r²SCAN run on hexagonal tin(II) bromide (space group P6_3/m), (0001) surface, t_film = 8.8 Å finished: average nearest-neighbor distance = 2.682 Å, extent of the slab's atomic coordinates along the surface normal = 7.426 Å, minimum atomic pair distance r_min = 2.572 Å
r²SCAN run on hexagonal RuRh3 (space group P6_3/mmc), (0001) surface, t_film = 8.6 Å finished: average nearest-neighbor distance = 2.604 Å, extent of the slab's atomic coordinates along the surface normal = 6.387 Å, minimum atomic pair distance r_min = 2.587 Å
GGA-PBEsol run on Pt3PdNi4 (space group P4mm), (110) surface, 7.6 Å film finished: average nearest-neighbor distance = 2.494 Å, extent of the slab's atomic coordinates along the surface normal = 5.798 Å, minimum atomic pair distance r_min = 2.322 Å
r²SCAN run on SrCu4Sn2 (space group I4/mcm), (101) surface, 8.4 Å film finished: average nearest-neighbor distance = 2.591 Å, extent of the slab's atomic coordinates along the surface normal = 7.345 Å, minimum atomic pair distance r_min = 2.389 Å
r²SCAN run on TaWSi4 (space group P4/mmm), (110) surface, 11.4 Å film finished: average nearest-neighbor distance = 2.577 Å, extent of the slab's atomic coordinates along the surface normal = 9.255 Å, minimum atomic pair distance r_min = 2.486 Å
r²SCAN run on LaPd2Au (space group Pmma), (001) surface, 13.7 Å film finished: average nearest-neighbor distance = 2.761 Å, extent of the slab's atomic coordinates along the surface normal = 12.04 Å, minimum atomic pair distance r_min = 2.671 Å
r²SCAN run on trigonal Ta2NbC3 (space group P-3m1), (10-10) surface, t_film = 8.2 Å finished: average nearest-neighbor distance = 2.083 Å, extent of the slab's atomic coordinates along the surface normal = 6.997 Å, minimum atomic pair distance r_min = 1.997 Å
HSE06 run on trigonal ZnHfN2 (space group P3m1), (11-20) surface, t_film = 8.1 Å finished: average nearest-neighbor distance = 1.966 Å, extent of the slab's atomic coordinates along the surface normal = 6.908 Å, minimum atomic pair distance r_min = 1.850 Å